DFT results

Zn2SSe [P3m1], +1.2% biaxial strain in the (0001) plane / PBEsol / lattice constant a 3.932 Å / lattice constant c 18.94 Å / density 4.748 g/cm³ / mean distance to the nearest neighbour 2.366 Å / shortest distance from Zn to its first shell of neighbours 2.320 Å / longest distance from Zn to its first shell of neighbours 2.452 Å
2H-silver cobaltite, +0.75% biaxial strain parallel to (0001) / r²SCAN / lowest optical phonon at the zone centre (negative if imaginary) 39.01 cm⁻¹